| crystal | symmetry | functional | volume [Å³/atom] |
|---|---|---|---|
| Cu4SnGeTe6 | Cm | LDA | 27 |
| AuCu8 | I4/mmm | PBEsol | 12 |
| GaAl2P3 | P31m | r2SCAN | 20 |
| Ca4O3F2 | C2/m | HSE06 | 15 |
| Au6Sn3Bi | Cmc2_1 | PET-MAD-S 1.6 (machine-learned potential) | 23 |
| GdAgIn | P-62m | PET-OMat-S (machine-learned potential) | 24 |
| K2NaCdF6 | I4/m | r2SCAN | 16 |
| Cu2GeS3 | Cmc21 | r²SCAN+rVV10 | 18 |